{"compound": "Bi2In2Te5S", "space_group": "Pm, No. 6", "method": "r2SCAN+D3(BJ)", "mixing enthalpy with respect to R3m BiInS3 and R3m BiInTe3 [meV per atom]": 14.83}